[r²SCAN+rVV10] hydroxylated hexagonal La2O3(0001), with 10.0 OH per nm², etch step *La + *OH + HCl(g) → *La-Cl + H2O(g) (HCl turning OH into H2O), cell area 1.20 nm² (remark: the surface has many forms, and lower ones may exist; the surface is metastable, as it has a lower form): newly formed La–Cl bond distance in the product state = 3.06 angstrom